{"formula": "La₃LuAl₄O₁₂", "sg": "Im3̄m", "xc": "PBEsol", "remark": "doubtful: the cell and its end members may not have kept one structure", "mixing enthalpy with respect to Pm3̄m LaAlO₃ and Pm3̄m LuAlO₃ [meV per atom]": 4.308}